crystal  system  theory  remark  result
hydroxylated monoclinic HfO2(-111), with 2.3 terminal OH and 2.3 bridging OH per nm²  Se atom (bonded to 2 H, and to Hf of the surface) of intact adsorbed H2Se, coverage 0.76 per nm²  r2SCAN ΔSCF on r2SCAN+rVV10 geometries  its lab check passed, but had no case like this; its calibration, in a metal, may not carry over; at best metastable, as a reacted form is lower  Se 3d5/2 core ionization energy (relative to the vacuum level of the surface with no adsorbate, calibrated using one experimental peak) 61.57 eV
bare W(110)  Se atom (bonded to 4 W of the surface) of reacted H2Se (split into Se (on W) and 2 × H (on W)), coverage 0.88 per nm²  r2SCAN ΔSCF on r2SCAN+rVV10 geometries  its lab check passed, but had no case like this; its calibration, in a metal, may not carry over; other products may be lower  Se 3d5/2 BE (vs. EF, one-point calibration to experiment) 54.36 eV